DFT results

crystal; system; theory; remark; log10(k_1/s⁻¹), forward step, T = 200 °C; log10(k_1/s⁻¹), forward step, T = 300 °C; log10(k_1/s⁻¹), forward step, T = 400 °C; common logarithm of the rate constant of the back reaction in s⁻¹ per site, at 300 °C and unit coverages
the reaction Mo(PhEt)* → Mo* + PhEt* on Mo(111); PhEt: ethylbenzene; harmonic transition-state theory on r2SCAN+rVV10//rev-vdW-DF2; "the same calculation in rev-vdW-DF2 missed its lab check on barriers; no saddle, as the path falls straight to the products"; 5.8; 6.8; 7.5; 11.0